Relaxed structures from a DFT study of these cases:
- a 2-atom Mg cluster on bare monoclinic HfO2(-111)
- a single Mg adatom on bare monoclinic HfO2(-111)
- a 3-atom Mg cluster on bare monoclinic HfO2(-111)
- a 4-atom Mg cluster on bare monoclinic HfO2(-111)
- a 5-atom Mg cluster on bare monoclinic HfO2(-111)
- a 6-atom Mg cluster on bare monoclinic HfO2(-111)

They can include metastable forms and reference structures, such as a clean host or a free molecule. Learned potentials proposed many of the starting structures, and made any amorphous part.

A slab (Hf36Mg3O72), relaxed in r2SCAN+rVV10 with the first 36 atoms held:
111
Lattice="11.8704 0 0 -4.9449 11.0328 0 0 0 27.3" pbc="T T F"
O 7.924 3.174 2
O 2.319 6.852 2
O -3.286 10.529 2
O 10.59 0.416 2.448
O 4.985 4.093 2.448
O -0.62 7.771 2.448
O 4.385 0.5 2.553
O -1.22 4.177 2.553
O 5.045 7.855 2.553
O 8.164 0.628 2.949
Hf 9.442 2.306 2.904
O 2.559 4.306 2.949
Hf 3.837 5.984 2.904
O -3.046 7.983 2.949
Hf -1.768 9.662 2.904
O 1.771 1.988 3.136
O 8.036 5.665 3.136
O 2.431 9.343 3.136
Hf 3.79 2.556 3.16
Hf -1.815 6.234 3.16
Hf 4.451 9.911 3.16
Hf 6.25 0.095 3.445
Hf 0.579 0.316 3.425
Hf 0.645 3.772 3.445
Hf 6.844 3.994 3.425
Hf 6.91 7.45 3.445
Hf 1.239 7.671 3.425
O 5.826 2.098 3.943
O 0.221 5.776 3.943
O 6.486 9.454 3.943
O -0.571 2.208 4.154
O 5.695 5.886 4.154
O 0.09 9.564 4.154
O 8.513 3.06 4.492
O 2.908 6.738 4.492
O -2.697 10.416 4.492
O 3.73 2.883 5.134
O -1.881 6.568 5.138
O 4.402 10.247 5.123
O 6.636 0.184 5.498
O 1.029 3.858 5.504
O 7.297 7.519 5.502
O 0.225 0.266 5.734
O 6.492 3.938 5.724
O 0.891 7.62 5.739
Hf 5.477 2.019 6.033
Hf -0.139 5.717 6.046
Hf 6.172 9.37 6.041
O 4.216 0.429 6.229
O -1.388 4.103 6.211
O 4.881 7.777 6.217
Hf -0.277 2.235 6.279
Hf 5.967 5.913 6.253
Hf 0.372 9.606 6.297
Hf 8.548 3.522 6.477
O 4.021 5.344 6.549
Hf 2.931 7.202 6.483
Hf -2.684 10.869 6.52
O 9.644 1.674 6.573
O -1.56 9.031 6.554
Hf 8.38 0.075 6.719
Hf 2.756 3.752 6.745
Hf -2.827 7.468 6.779
O 8.013 5.503 7.041
O 2.451 9.184 7.027
O 1.764 1.831 7.057
O 7.225 1.925 7.278
O 1.603 5.606 7.299
O -3.972 9.277 7.267
O 4.523 2.907 7.639
O 5.159 10.232 7.615
O -1.09 6.577 7.66
O -0.267 2.679 8.299
O 5.952 6.299 8.296
O 0.435 10.035 8.298
O 8.828 3.592 8.621
O 3.189 7.235 8.62
O -2.37 10.939 8.663
O 2.415 3.686 8.832
O 3.099 11.023 8.82
O -3.221 7.321 8.858
Hf 7.681 5.379 9.195
Hf 7.603 1.984 9.326
Hf 2.099 9.125 9.262
Hf 1.426 1.741 9.35
Hf 1.986 5.668 9.354
O 0.175 0.103 9.531
Hf -3.569 9.361 9.492
Hf 4.468 3.251 9.602
Hf 5.133 10.551 9.581
O 6.491 3.785 9.653
Hf -1.168 6.86 9.689
O 6.32 8.784 9.719
O 5.713 1.475 9.846
O 0.033 5.114 9.785
Hf -1.174 3.404 9.894
Hf 5.067 7.148 9.854
O 0.954 7.447 9.922
O -1.461 8.874 9.883
Hf -0.585 10.89 9.919
O 9.463 1.593 10.219
O 3.863 5.288 10.238
O 3.297 1.752 10.291
O 3.928 9.001 10.312
O 9.367 5.372 10.471
O 0.332 2.561 10.79
O 6.659 6.285 10.798
O 1.102 9.973 10.788
Mg 8.286 6.789 11.772
Mg 0.402 8.521 11.879
Mg -2.272 9.349 12.216

A slab (Hf36Mg3O72), relaxed in r2SCAN+rVV10 with the first 36 atoms held:
111
Lattice="11.8704 0 0 -4.9449 11.0328 0 0 0 27.3" pbc="T T F"
O 7.924 3.174 2
O 2.319 6.852 2
O -3.286 10.529 2
O 10.59 0.416 2.448
O 4.985 4.093 2.448
O -0.62 7.771 2.448
O 4.385 0.5 2.553
O -1.22 4.177 2.553
O 5.045 7.855 2.553
O 8.164 0.628 2.949
Hf 9.442 2.306 2.904
O 2.559 4.306 2.949
Hf 3.837 5.984 2.904
O -3.046 7.983 2.949
Hf -1.768 9.662 2.904
O 1.771 1.988 3.136
O 8.036 5.665 3.136
O 2.431 9.343 3.136
Hf 3.79 2.556 3.16
Hf -1.815 6.234 3.16
Hf 4.451 9.911 3.16
Hf 6.25 0.095 3.445
Hf 0.579 0.316 3.425
Hf 0.645 3.772 3.445
Hf 6.844 3.994 3.425
Hf 6.91 7.45 3.445
Hf 1.239 7.671 3.425
O 5.826 2.098 3.943
O 0.221 5.776 3.943
O 6.486 9.454 3.943
O -0.571 2.208 4.154
O 5.695 5.886 4.154
O 0.09 9.564 4.154
O 8.513 3.06 4.492
O 2.908 6.738 4.492
O -2.697 10.416 4.492
O 3.727 2.895 5.136
O -1.864 6.571 5.123
O 4.393 10.24 5.133
O 6.635 0.181 5.503
O 1.033 3.843 5.501
O 7.296 7.539 5.498
O 0.227 0.26 5.725
O 6.494 3.943 5.74
O 0.884 7.621 5.735
Hf 5.469 2.039 6.042
Hf -0.095 5.694 6.04
Hf 6.139 9.374 6.032
O 4.217 0.425 6.204
O -1.383 4.099 6.214
O 4.875 7.785 6.223
Hf -0.296 2.237 6.255
Hf 5.978 5.929 6.299
Hf 0.384 9.593 6.28
O 9.629 1.665 6.55
Hf 8.537 3.525 6.484
Hf 2.921 7.194 6.517
Hf -2.662 10.878 6.477
O 4.046 5.354 6.563
O -1.565 9.029 6.577
Hf 8.362 0.075 6.743
Hf -2.832 7.431 6.722
Hf 2.777 3.789 6.776
O 1.752 1.827 7.037
O 8.052 5.506 7.031
O 2.423 9.187 7.053
O 7.211 1.929 7.294
O 1.633 5.601 7.267
O -3.984 9.281 7.277
O -1.112 6.548 7.614
O 5.183 10.257 7.64
O 4.508 2.887 7.659
O -0.301 2.63 8.295
O 6.043 6.379 8.298
O 0.399 10.053 8.297
O 8.816 3.557 8.617
O -2.379 10.951 8.62
O 3.235 7.267 8.661
O 8.023 0.009 8.829
O -3.165 7.349 8.822
O 2.387 3.649 8.856
Hf 1.424 1.706 9.196
Hf 7.596 1.992 9.348
Hf 7.699 5.443 9.266
Hf 2.083 9.101 9.347
Hf -3.606 9.344 9.326
Hf 2.033 5.687 9.476
O 0.831 7.463 9.507
O 0.229 0.11 9.649
Hf -1.136 6.874 9.579
Hf 5.13 10.607 9.602
Hf 4.457 3.196 9.676
O 0.055 5.109 9.719
O 5.652 1.438 9.811
O 6.541 3.772 9.813
Hf -1.197 3.47 9.853
O 4.13 5.207 9.892
Hf 5.018 7.216 9.914
O 6.376 8.831 9.856
Hf -0.512 10.769 9.896
O 9.473 1.612 10.241
O -1.748 8.955 10.219
O -2.34 5.324 10.313
O 3.956 9.11 10.287
O 3.117 1.702 10.466
O 0.404 2.608 10.798
O 6.696 6.283 10.795
O 0.988 9.911 10.79
Mg 2.023 3.114 11.784
Mg 5.961 4.982 12.036
Mg 3.251 5.731 12.249

A slab (Hf36Mg3O72), relaxed in r2SCAN+rVV10 with the first 36 atoms held:
111
Lattice="11.8704 0 0 -4.9449 11.0328 0 0 0 27.3" pbc="T T F"
O 7.924 3.174 2
O 2.319 6.852 2
O -3.286 10.529 2
O 10.59 0.416 2.448
O 4.985 4.093 2.448
O -0.62 7.771 2.448
O 4.385 0.5 2.553
O -1.22 4.177 2.553
O 5.045 7.855 2.553
O 8.164 0.628 2.949
Hf 9.442 2.306 2.904
O 2.559 4.306 2.949
Hf 3.837 5.984 2.904
O -3.046 7.983 2.949
Hf -1.768 9.662 2.904
O 1.771 1.988 3.136
O 8.036 5.665 3.136
O 2.431 9.343 3.136
Hf 3.79 2.556 3.16
Hf -1.815 6.234 3.16
Hf 4.451 9.911 3.16
Hf 6.25 0.095 3.445
Hf 0.579 0.316 3.425
Hf 0.645 3.772 3.445
Hf 6.844 3.994 3.425
Hf 6.91 7.45 3.445
Hf 1.239 7.671 3.425
O 5.826 2.098 3.943
O 0.221 5.776 3.943
O 6.486 9.454 3.943
O -0.571 2.208 4.154
O 5.695 5.886 4.154
O 0.09 9.564 4.154
O 8.513 3.06 4.492
O 2.908 6.738 4.492
O -2.697 10.416 4.492
O 3.74 2.913 5.119
O -1.86 6.582 5.127
O 4.391 10.262 5.139
O 6.641 0.171 5.504
O 1.031 3.862 5.496
O 7.303 7.542 5.497
O 0.224 0.268 5.73
O 6.483 3.944 5.737
O 0.896 7.63 5.731
Hf 5.498 2.02 6.049
Hf -0.116 5.699 6.027
Hf 6.132 9.393 6.03
O 4.212 0.421 6.159
O -1.394 4.109 6.193
O 4.874 7.785 6.165
Hf -0.306 2.256 6.272
Hf 5.988 5.924 6.28
Hf 0.381 9.601 6.275
Hf 8.518 3.508 6.495
Hf 2.943 7.232 6.5
Hf -2.663 10.891 6.477
O 9.646 1.667 6.565
O 4.061 5.351 6.618
O -1.565 9.036 6.587
Hf 2.782 3.767 6.72
Hf -2.834 7.445 6.729
Hf 8.355 0.106 6.786
O 1.736 1.844 7.026
O 8.05 5.508 7.027
O 2.426 9.202 7.07
O 7.226 1.926 7.277
O 1.627 5.614 7.27
O -3.985 9.29 7.277
O 4.421 2.784 7.622
O -1.07 6.576 7.626
O 5.166 10.226 7.659
O -0.27 2.731 8.31
O 6.082 6.525 8.266
O 0.404 10.1 8.287
O 8.884 3.572 8.611
O 3.276 7.26 8.616
O -2.363 10.977 8.611
O 2.437 3.69 8.827
O -3.154 7.367 8.817
O 8.025 0.043 8.888
Hf 1.409 1.744 9.194
O 6.361 3.869 9.177
Hf 7.77 5.409 9.249
Hf 2.018 5.698 9.319
Hf 2.114 9.167 9.343
Hf -3.584 9.358 9.322
Hf 7.62 2.104 9.488
O 0.236 0.11 9.589
Hf 4.456 3.263 9.595
Hf -1.091 6.939 9.582
O 0.92 7.49 9.607
Hf 5.139 10.589 9.621
O 5.64 1.531 9.85
Hf -1.233 3.484 9.919
O 0.132 5.152 9.853
Hf 5.117 7.149 9.853
O 6.427 8.805 9.949
Hf -0.499 10.84 9.883
O 9.628 1.547 10.136
O 3.893 5.323 10.206
O -1.721 8.988 10.212
O -2.252 5.426 10.264
O 3.962 9.024 10.322
O 3.115 1.722 10.456
O 0.422 2.598 10.812
O 6.615 6.088 10.794
O 1.006 9.971 10.775
Mg 6.874 4.337 11.861
Mg 1.931 2.626 12.043
Mg 4.214 4.016 13.081

A slab (Hf36Mg3O72), relaxed in PBEsol with the first 36 atoms held:
111
Lattice="11.8704 0 0 -4.9449 11.0328 0 0 0 27.3" pbc="T T F"
O 7.924 3.174 2
O 2.319 6.852 2
O -3.286 10.529 2
O 10.59 0.416 2.448
O 4.985 4.093 2.448
O -0.62 7.771 2.448
O 4.385 0.5 2.553
O -1.22 4.177 2.553
O 5.045 7.855 2.553
O 8.164 0.628 2.949
Hf 9.442 2.306 2.904
O 2.559 4.306 2.949
Hf 3.837 5.984 2.904
O -3.046 7.983 2.949
Hf -1.768 9.662 2.904
O 1.771 1.988 3.136
O 8.036 5.665 3.136
O 2.431 9.343 3.136
Hf 3.79 2.556 3.16
Hf -1.815 6.234 3.16
Hf 4.451 9.911 3.16
Hf 6.25 0.095 3.445
Hf 0.579 0.316 3.425
Hf 0.645 3.772 3.445
Hf 6.844 3.994 3.425
Hf 6.91 7.45 3.445
Hf 1.239 7.671 3.425
O 5.826 2.098 3.943
O 0.221 5.776 3.943
O 6.486 9.454 3.943
O -0.571 2.208 4.154
O 5.695 5.886 4.154
O 0.09 9.564 4.154
O 8.513 3.06 4.492
O 2.908 6.738 4.492
O -2.697 10.416 4.492
O 3.73 2.882 5.133
O -1.881 6.565 5.136
O 4.402 10.245 5.123
O 6.634 0.184 5.496
O 1.026 3.858 5.502
O 7.296 7.521 5.5
O 0.225 0.264 5.732
O 6.492 3.936 5.721
O 0.892 7.618 5.736
Hf 5.473 2.014 6.025
Hf -0.142 5.713 6.039
Hf 6.17 9.365 6.034
O 4.213 0.427 6.224
O -1.391 4.1 6.21
O 4.878 7.775 6.211
Hf -0.275 2.237 6.276
Hf 5.971 5.916 6.251
Hf 0.375 9.607 6.295
Hf 8.542 3.519 6.476
Hf 2.926 7.2 6.483
Hf -2.69 10.866 6.516
O 9.644 1.673 6.574
O 4.023 5.345 6.553
O -1.56 9.033 6.552
Hf 8.38 0.076 6.723
Hf 2.755 3.755 6.747
Hf -2.824 7.469 6.782
O 8.007 5.501 7.038
O 2.446 9.184 7.029
O 1.759 1.831 7.054
O 7.225 1.921 7.274
O 1.605 5.603 7.294
O -3.973 9.275 7.267
O 4.519 2.902 7.632
O 5.159 10.227 7.613
O -1.093 6.575 7.654
O -0.264 2.684 8.295
O 5.958 6.319 8.291
O 0.435 10.045 8.294
O 8.823 3.592 8.62
O 3.188 7.238 8.62
O -2.372 10.944 8.657
O 2.414 3.682 8.832
O 3.097 11.022 8.82
O -3.225 7.319 8.853
Hf 7.679 5.378 9.194
Hf 1.423 1.736 9.344
Hf 7.604 1.988 9.319
Hf 1.989 5.67 9.348
Hf 2.091 9.122 9.262
O 0.175 0.098 9.528
Hf -3.568 9.363 9.48
Hf 4.465 3.247 9.593
O 6.485 3.784 9.646
Hf 5.129 10.548 9.576
Hf -1.174 6.857 9.684
O 6.325 8.788 9.747
O 5.712 1.479 9.85
O 0.037 5.114 9.796
Hf -1.172 3.403 9.889
Hf 5.068 7.148 9.851
O 0.951 7.445 9.908
O -1.467 8.88 9.868
Hf -0.583 10.892 9.905
O 9.461 1.594 10.211
O 3.863 5.286 10.23
O 3.296 1.746 10.288
O 3.927 9.002 10.301
O 9.372 5.371 10.457
O 0.329 2.554 10.786
O 6.653 6.28 10.795
O 1.086 9.969 10.788
Mg 8.29 6.849 11.743
Mg 0.359 8.5 11.872
Mg -2.292 9.409 12.204

A slab (Hf36Mg3O72), relaxed in rev-vdW-DF2 with the first 36 atoms held:
111
Lattice="11.8704 0 0 -4.9449 11.0328 0 0 0 27.3" pbc="T T F"
O 7.924 3.174 2
O 2.319 6.852 2
O -3.286 10.529 2
O 10.59 0.416 2.448
O 4.985 4.093 2.448
O -0.62 7.771 2.448
O 4.385 0.5 2.553
O -1.22 4.177 2.553
O 5.045 7.855 2.553
O 8.164 0.628 2.949
Hf 9.442 2.306 2.904
O 2.559 4.306 2.949
Hf 3.837 5.984 2.904
O -3.046 7.983 2.949
Hf -1.768 9.662 2.904
O 1.771 1.988 3.136
O 8.036 5.665 3.136
O 2.431 9.343 3.136
Hf 3.79 2.556 3.16
Hf -1.815 6.234 3.16
Hf 4.451 9.911 3.16
Hf 6.25 0.095 3.445
Hf 0.579 0.316 3.425
Hf 0.645 3.772 3.445
Hf 6.844 3.994 3.425
Hf 6.91 7.45 3.445
Hf 1.239 7.671 3.425
O 5.826 2.098 3.943
O 0.221 5.776 3.943
O 6.486 9.454 3.943
O -0.571 2.208 4.154
O 5.695 5.886 4.154
O 0.09 9.564 4.154
O 8.513 3.06 4.492
O 2.908 6.738 4.492
O -2.697 10.416 4.492
O 3.727 2.883 5.147
O 4.396 10.245 5.138
O -1.885 6.569 5.152
O 6.638 0.185 5.511
O 1.031 3.86 5.516
O 7.3 7.523 5.515
O 6.489 3.935 5.741
O 0.222 0.261 5.753
O 0.887 7.616 5.754
Hf 5.474 2.016 6.048
Hf -0.141 5.714 6.058
Hf 6.167 9.369 6.056
O 4.21 0.425 6.245
O -1.394 4.099 6.229
O 4.876 7.774 6.236
Hf -0.276 2.239 6.303
Hf 5.97 5.916 6.278
Hf 0.374 9.607 6.318
Hf 8.538 3.514 6.498
Hf 2.923 7.195 6.504
Hf -2.692 10.863 6.539
O 9.641 1.668 6.592
O 4.022 5.339 6.568
O -1.563 9.027 6.578
Hf 8.376 0.067 6.754
Hf 2.755 3.746 6.775
Hf -2.83 7.458 6.81
O 1.757 1.828 7.084
O 8.009 5.5 7.072
O 2.44 9.181 7.06
O 7.217 1.915 7.313
O 1.598 5.597 7.33
O -3.982 9.27 7.311
O 4.525 2.896 7.677
O -1.088 6.568 7.694
O 5.158 10.218 7.655
O -0.275 2.679 8.34
O 5.95 6.299 8.338
O 0.419 10.03 8.341
O 8.824 3.585 8.654
O 3.194 7.234 8.655
O -2.373 10.942 8.697
O 2.414 3.676 8.873
O -3.225 7.311 8.902
O 3.092 11.014 8.866
Hf 7.683 5.375 9.252
Hf 2.08 9.115 9.322
Hf 1.417 1.74 9.4
Hf 7.6 1.98 9.374
Hf 1.986 5.665 9.397
Hf -3.572 9.357 9.53
O 0.168 0.098 9.589
Hf 5.121 10.54 9.633
Hf 4.461 3.241 9.654
O 6.487 3.778 9.721
Hf -1.168 6.849 9.731
O 0.04 5.101 9.844
O 6.318 8.776 9.787
O 5.707 1.464 9.906
Hf 5.06 7.135 9.912
O 0.938 7.439 9.939
O -1.486 8.871 9.944
Hf -1.186 3.4 9.954
Hf -0.592 10.882 9.972
O 9.449 1.587 10.291
O 3.854 5.283 10.308
O 3.285 1.746 10.368
O 3.914 8.991 10.38
O 9.384 5.349 10.521
O 0.326 2.551 10.857
O 6.659 6.277 10.864
O 1.076 9.956 10.863
Mg 8.262 6.828 11.888
Mg 0.366 8.524 12.035
Mg -2.349 9.45 12.328

A slab (Hf36Mg3O72), relaxed in PBEsol with the first 36 atoms held:
111
Lattice="11.8704 0 0 -4.9449 11.0328 0 0 0 27.3" pbc="T T F"
O 7.924 3.174 2
O 2.319 6.852 2
O -3.286 10.529 2
O 10.59 0.416 2.448
O 4.985 4.093 2.448
O -0.62 7.771 2.448
O 4.385 0.5 2.553
O -1.22 4.177 2.553
O 5.045 7.855 2.553
O 8.164 0.628 2.949
Hf 9.442 2.306 2.904
O 2.559 4.306 2.949
Hf 3.837 5.984 2.904
O -3.046 7.983 2.949
Hf -1.768 9.662 2.904
O 1.771 1.988 3.136
O 8.036 5.665 3.136
O 2.431 9.343 3.136
Hf 3.79 2.556 3.16
Hf -1.815 6.234 3.16
Hf 4.451 9.911 3.16
Hf 6.25 0.095 3.445
Hf 0.579 0.316 3.425
Hf 0.645 3.772 3.445
Hf 6.844 3.994 3.425
Hf 6.91 7.45 3.445
Hf 1.239 7.671 3.425
O 5.826 2.098 3.943
O 0.221 5.776 3.943
O 6.486 9.454 3.943
O -0.571 2.208 4.154
O 5.695 5.886 4.154
O 0.09 9.564 4.154
O 8.513 3.06 4.492
O 2.908 6.738 4.492
O -2.697 10.416 4.492
O 3.738 2.906 5.12
O -1.862 6.578 5.127
O 4.388 10.256 5.138
O 6.637 0.17 5.502
O 1.028 3.862 5.494
O 7.298 7.543 5.496
O 0.226 0.266 5.726
O 6.483 3.942 5.734
O 0.898 7.627 5.728
Hf 5.495 2.014 6.041
Hf -0.12 5.693 6.021
Hf 6.128 9.388 6.024
O 4.209 0.418 6.16
O -1.397 4.106 6.192
O 4.87 7.782 6.17
Hf -0.306 2.257 6.271
Hf 5.989 5.925 6.277
Hf 0.382 9.602 6.272
Hf 8.511 3.505 6.493
Hf 2.936 7.226 6.502
Hf -2.67 10.888 6.478
O 9.643 1.665 6.559
O 4.059 5.349 6.612
O -1.565 9.037 6.587
Hf 2.779 3.768 6.721
Hf -2.835 7.445 6.732
Hf 8.354 0.106 6.787
O 1.728 1.842 7.03
O 8.044 5.508 7.028
O 2.42 9.198 7.072
O 7.223 1.922 7.276
O 1.626 5.609 7.271
O -3.985 9.286 7.274
O 4.42 2.782 7.617
O -1.073 6.576 7.618
O 5.165 10.23 7.65
O -0.28 2.727 8.309
O 6.076 6.515 8.265
O 0.408 10.114 8.283
O 8.882 3.569 8.6
O 3.272 7.254 8.619
O -2.369 10.978 8.613
O 2.435 3.686 8.821
O -3.156 7.363 8.815
O 8.022 0.04 8.884
Hf 1.403 1.74 9.196
O 6.356 3.86 9.185
Hf 7.77 5.401 9.249
Hf 2.018 5.692 9.322
Hf 2.111 9.16 9.336
Hf -3.583 9.357 9.318
Hf 7.623 2.104 9.479
O 0.232 0.104 9.592
Hf 4.452 3.26 9.582
Hf -1.093 6.936 9.574
O 0.919 7.485 9.607
Hf 5.136 10.584 9.612
O 5.645 1.54 9.885
Hf -1.24 3.482 9.917
O 0.128 5.152 9.856
Hf 5.12 7.143 9.85
O 6.425 8.803 9.947
Hf -0.497 10.838 9.879
O 9.618 1.54 10.136
O 3.896 5.313 10.212
O -1.721 8.987 10.205
O -2.249 5.425 10.262
O 3.963 9.02 10.313
O 3.119 1.725 10.453
O 0.406 2.592 10.806
O 6.614 6.091 10.795
O 0.999 9.96 10.77
Mg 6.914 4.326 11.851
Mg 1.926 2.662 12.033
Mg 4.253 4.001 13.037

A slab (Hf36Mg3O72), relaxed in rev-vdW-DF2 with the first 36 atoms held:
111
Lattice="11.8704 0 0 -4.9449 11.0328 0 0 0 27.3" pbc="T T F"
O 7.924 3.174 2
O 2.319 6.852 2
O -3.286 10.529 2
O 10.59 0.416 2.448
O 4.985 4.093 2.448
O -0.62 7.771 2.448
O 4.385 0.5 2.553
O -1.22 4.177 2.553
O 5.045 7.855 2.553
O 8.164 0.628 2.949
Hf 9.442 2.306 2.904
O 2.559 4.306 2.949
Hf 3.837 5.984 2.904
O -3.046 7.983 2.949
Hf -1.768 9.662 2.904
O 1.771 1.988 3.136
O 8.036 5.665 3.136
O 2.431 9.343 3.136
Hf 3.79 2.556 3.16
Hf -1.815 6.234 3.16
Hf 4.451 9.911 3.16
Hf 6.25 0.095 3.445
Hf 0.579 0.316 3.425
Hf 0.645 3.772 3.445
Hf 6.844 3.994 3.425
Hf 6.91 7.45 3.445
Hf 1.239 7.671 3.425
O 5.826 2.098 3.943
O 0.221 5.776 3.943
O 6.486 9.454 3.943
O -0.571 2.208 4.154
O 5.695 5.886 4.154
O 0.09 9.564 4.154
O 8.513 3.06 4.492
O 2.908 6.738 4.492
O -2.697 10.416 4.492
O 3.737 2.912 5.133
O -1.866 6.583 5.142
O 4.386 10.258 5.154
O 6.645 0.172 5.516
O 1.034 3.864 5.507
O 7.305 7.545 5.511
O 0.223 0.264 5.747
O 0.894 7.627 5.748
O 6.481 3.942 5.756
Hf -0.12 5.699 6.042
Hf 6.13 9.391 6.046
Hf 5.497 2.016 6.061
O 4.207 0.418 6.173
O -1.399 4.106 6.208
O 4.869 7.781 6.184
Hf -0.305 2.258 6.296
Hf 5.991 5.927 6.304
Hf 0.381 9.604 6.298
Hf 8.512 3.502 6.517
Hf 2.935 7.222 6.523
Hf -2.672 10.884 6.499
O 9.645 1.662 6.591
O 4.059 5.345 6.642
O -1.565 9.031 6.612
Hf 2.776 3.76 6.745
Hf 8.354 0.098 6.817
Hf -2.837 7.437 6.763
O 1.73 1.84 7.058
O 8.044 5.506 7.059
O 2.418 9.196 7.104
O 7.218 1.918 7.314
O 1.618 5.608 7.303
O -3.992 9.283 7.316
O 4.419 2.766 7.654
O -1.07 6.566 7.663
O 5.173 10.223 7.696
O 6.071 6.52 8.309
O 0.4 10.114 8.329
O -0.285 2.719 8.351
O 8.891 3.572 8.642
O -2.364 10.977 8.648
O 3.276 7.253 8.655
O 8.024 0.037 8.93
O 2.434 3.686 8.861
O -3.156 7.36 8.864
Hf 1.405 1.746 9.25
O 6.352 3.863 9.207
Hf 7.764 5.399 9.308
Hf 2.014 5.692 9.367
Hf 2.109 9.163 9.394
Hf -3.586 9.356 9.373
Hf 7.622 2.104 9.532
O 0.23 0.107 9.645
Hf 4.451 3.258 9.623
Hf -1.099 6.933 9.634
O 0.914 7.487 9.661
Hf 5.133 10.579 9.675
O 5.649 1.539 9.941
O 0.127 5.148 9.911
Hf 5.114 7.137 9.914
Hf -0.507 10.837 9.943
Hf -1.24 3.479 9.982
O 6.425 8.796 10.014
O 9.618 1.538 10.206
O 3.882 5.302 10.282
O -2.259 5.423 10.349
O -1.728 8.989 10.282
O 3.953 9.013 10.392
O 3.121 1.721 10.517
O 1.005 9.969 10.84
O 0.416 2.593 10.874
O 6.608 6.077 10.865
Mg 6.949 4.31 11.956
Mg 1.909 2.575 12.171
Mg 4.284 3.908 13.155

A slab (Hf36Mg4O72), relaxed in r2SCAN+rVV10 with the first 36 atoms held:
112
Lattice="11.8704 0 0 -4.9449 11.0328 0 0 0 27.3" pbc="T T F"
O 7.924 3.174 2
O 2.319 6.852 2
O -3.286 10.529 2
O 10.59 0.416 2.448
O 4.985 4.093 2.448
O -0.62 7.771 2.448
O 4.385 0.5 2.553
O -1.22 4.177 2.553
O 5.045 7.855 2.553
O 8.164 0.628 2.949
Hf 9.442 2.306 2.904
O 2.559 4.306 2.949
Hf 3.837 5.984 2.904
O -3.046 7.983 2.949
Hf -1.768 9.662 2.904
O 1.771 1.988 3.136
O 8.036 5.665 3.136
O 2.431 9.343 3.136
Hf 3.79 2.556 3.16
Hf -1.815 6.234 3.16
Hf 4.451 9.911 3.16
Hf 6.25 0.095 3.445
Hf 0.579 0.316 3.425
Hf 0.645 3.772 3.445
Hf 6.844 3.994 3.425
Hf 6.91 7.45 3.445
Hf 1.239 7.671 3.425
O 5.826 2.098 3.943
O 0.221 5.776 3.943
O 6.486 9.454 3.943
O -0.571 2.208 4.154
O 5.695 5.886 4.154
O 0.09 9.564 4.154
O 8.513 3.06 4.492
O 2.908 6.738 4.492
O -2.697 10.416 4.492
O 3.738 2.899 5.136
O -1.875 6.57 5.119
O 4.394 10.241 5.129
O 6.642 0.181 5.501
O 1.033 3.846 5.503
O 7.29 7.537 5.497
O 0.229 0.267 5.732
O 6.49 3.944 5.735
O 0.889 7.622 5.734
Hf 5.483 2.035 6.03
Hf -0.113 5.701 6.045
Hf 6.144 9.375 6.026
O 4.22 0.427 6.181
O -1.386 4.099 6.211
O 4.875 7.783 6.232
Hf -0.288 2.245 6.285
Hf 5.981 5.926 6.301
Hf 0.372 9.594 6.27
Hf 8.537 3.551 6.502
Hf 2.925 7.179 6.505
Hf -2.664 10.891 6.477
O 9.631 1.68 6.567
O 4.037 5.344 6.567
O -1.561 9.031 6.585
Hf 8.377 0.095 6.727
Hf -2.832 7.418 6.729
Hf 2.763 3.776 6.759
O 1.778 1.837 7.038
O 8.015 5.522 7.041
O 2.435 9.177 7.049
O 7.222 1.942 7.287
O 1.614 5.597 7.278
O -3.986 9.28 7.265
O -1.126 6.546 7.602
O 5.188 10.267 7.625
O 4.521 2.87 7.656
O -0.268 2.628 8.309
O 5.961 6.341 8.329
O 0.445 10.119 8.281
O -2.358 10.931 8.595
O 8.843 3.596 8.655
O 3.218 7.237 8.659
O 8.028 0.01 8.809
O 2.434 3.682 8.848
O -3.206 7.354 8.833
Hf 2.147 9.1 9.243
Hf 1.468 1.745 9.257
Hf 7.614 2 9.335
Hf -3.62 9.366 9.304
Hf 7.596 5.479 9.378
Hf 1.963 5.681 9.451
O 0.795 7.506 9.489
O 0.251 0.115 9.628
Hf 4.478 3.183 9.63
Hf -1.221 6.93 9.612
Hf 5.149 10.619 9.585
O 6.492 3.757 9.679
O -0.006 5.109 9.718
O 6.355 8.843 9.832
O 5.741 1.408 9.899
Hf -1.237 3.441 9.902
Hf -0.528 10.799 9.853
Hf 5.029 7.207 9.96
O 9.483 1.587 10.222
O 3.997 5.17 10.219
O -1.751 9.001 10.178
O 3.29 1.621 10.308
O 3.947 9.13 10.273
O -2.41 5.407 10.448
O 0.439 2.561 10.771
O 6.594 6.318 10.82
O 0.948 9.747 10.825
Mg 0.715 7.922 11.688
Mg 3.218 5.653 12.131
Mg 0.856 3.772 12.226
Mg -1.402 5.565 12.307
